Calculated properties

Formula; Symmetry; System; Functional; Remark; Result
Ba2FeO3 (barium iron oxide); C2/c; -; PBE+U; -; E_form -2.47 eV atom⁻¹
Cu3In5Sn3Sb; Amm2; -; PET-OMat-S (machine-learned potential); -; E_form 0.04 eV atom⁻¹
monoclinic WO3; P21/c; uniaxial strain ε = -1% along [100]; GGA-PBE; -; uniaxial normal stress (compression negative) -0.880 GPa
LaTaN2O; Fmmm; uniaxial strain ε = -1% along [010]; GGA-PBE; doubtful; hole conductivity effective mass (directional harmonic mean) 3.624 mₑ
PtNi3Si4 (platinum nickel silicide); Pm; -1.5% equibiaxial strain in (001); GFN1-xTB (tight binding); doubtful: it relaxed to a cell whose proportions differ from the given one's by over 8%; volume per atom 14.4 Å³/atom
FeZn13 intermetallic; C2/m; +0.5% equibiaxial strain in (001); r²SCAN; -; average DOS within approximately ±0.4 eV of the Fermi level 0.285 states/eV per atom
PtNi2 intermetallic; I4/mmm; keeping the FeNi2 lattice; LAK; -; "average DOS within approximately ±0.2 eV of the Fermi level 0.950 states/eV per atom; Fermi-surface average of vF 4.074 10⁵ m/s; spin polarization near the Fermi level -70.55 %; largest atomic spin magnetic moment 0.808 μB"
Co3PdPt3; R3; -; revPBE; -; "average DOS within approximately ±0.2 eV of the Fermi level 1.051 states/eV per atom; spin polarization near the Fermi level -65.40 %; largest atomic spin magnetic moment 1.962 μB"
RuCoPdNi intermetallic; Pmmm; +1.5% equibiaxial strain in (001); GGA-PBE; -; "longest center-to-vertex distance in the Ni coordination polyhedron 2.709 Å; εzz (z normal to the (001) plane) -1.459 %"
Sn2S3Se; P3m1; -; GGA-PBE; doubtful: it includes the strain energy of another functional's geometry; E_form -0.30 eV atom⁻¹
Ge2SbPO; Cm; -2.25% biaxial strain in the (100) plane; GGA-PBEsol; -; volume per atom 21.0 Å³/atom
InAlO3 (indium aluminum oxide); P63/mmc; -; GGA-PBE; without LO-TO splitting; ω_max(Γ) 738 cm^-1
NaLaHf2O6 (sodium lanthanum hafnium oxide); Cmmm; -; revPBE; -; calculated direct gap Eg,dir 3.350 eV
Zr3Ge3N8; R3; -; PET-MAD-S 1.6 (machine-learned potential); -; volume per atom 12.6 Å³/atom
InS (indium sulfide); P63/mmc; -; MACE-MPA-0+D3(BJ) (machine-learned potential); -; "shear modulus (VRH average) 23.72 GPa; Young's modulus E in the Hill approximation 58.98 GPa; elastic stiffness constant C11 84.44 GPa; elastic stiffness constant C12 30.26 GPa; elastic stiffness constant C13 10.69 GPa; elastic stiffness constant C33 75.71 GPa"
BaSrZrTiO6; Pmmm; -; MACE-MPA-0 (machine-learned potential); -; volume per atom 13.9 Å³/atom
CoPdGeSi; P21; -; PET-OMat-S (machine-learned potential); -; lowest zone-center optical phonon frequency (negative if imaginary) 95.47 cm^-1
TaNbS8 (tantalum niobium sulfide); P422; -; GGA-PBEsol; without LO-TO splitting; ω_max(Γ) 379 cm^-1
MnFeCo2 intermetallic; Cmm2; -; DFT-LDA; -; "average DOS within approximately ±0.2 eV of the Fermi level 1.610 states/eV per atom; spin polarization near the Fermi level -19.71 %; largest atomic spin magnetic moment 2.494 μB"
Ti2W2CoCu3; I4mm; -; LDA (VWN); -; average DOS within approximately ±0.2 eV of the Fermi level 0.869 states/eV per atom
CoBN2; P-6m2; -; DFT-LDA; doubtful: it relaxed to a cell whose proportions differ from the given one's by over 8%; "total DOS at the Fermi energy 0.393 states/eV per atom; Fermi-surface average of vF 5.596 10⁵ m/s"
ZrCo2 intermetallic; Fd-3m; keeping the TiCo2 lattice; GGA-PBE; -; total DOS at the Fermi energy 1.071 states/eV per atom
Y2ScGaN4; R3m; -; MACE-MPA-0 (machine-learned potential); -; elastic stiffness constant C44 80.51 GPa
B6N5As; Amm2; -; PBE+D3(BJ); -; average DOS within approximately ±0.4 eV of the Fermi level 0.091 states/eV per atom
Ag3PS4; Pmn21; -; PET-OMat-S (machine-learned potential); -; E_form -0.20 eV atom⁻¹
CuNiBr4 (copper nickel bromide); -; 2D sheet; WC; -; magnetic moment per atom 0.47 Bohr magnetons per atom
AgIn intermetallic; P-6m2; +2% equibiaxial strain in (11-20); GGA-PBEsol; -; volume per atom 20.0 Å³/atom
BiSb (bismuth antimonide); P4/mmm; relaxed from P4/mmm; r²SCAN; -; E_form 0.08 eV atom⁻¹
Mg10TlPb intermetallic; C2; -; r²SCAN; -; E_form -0.02 eV atom⁻¹
Ir2Pd intermetallic; I4/mmm; uniaxial strain ε = -1.5% along [001]; GGA-PBE; -; "average DOS within approximately ±0.2 eV of the Fermi level 1.298 states/eV per atom; strain energy Es 2.426 meV atom⁻¹; uniaxial normal stress (compression negative) -3.822 GPa"
IrRh2Co9; P-62m; +0.75% biaxial strain in the (0001) plane; GGA-PBE; -; "spin polarization near the Fermi level -34.68 %; largest atomic spin magnetic moment 1.779 μB; strain energy Es 1.717 meV atom⁻¹; average in-plane stress (tensile positive) 3.398 GPa"
SnSi5C6; Cm; -; revPBE; -; calculated direct gap Eg,dir 1.532 eV